Compound	Symmetry	Case	Method	Remark	Result
AgAl2Cu (1 1 0) surface	P4mm	6.0-Å-thick slab	GGA-PBEsol	-	work function 4.43 eV
HfS2Se2Sn	Pm	two-dimensional structure, N = 2 layers	HSE	doubtful: the step to a band edge, which was taken from another method's bands, may not hold here	ionization energy 6.52 eV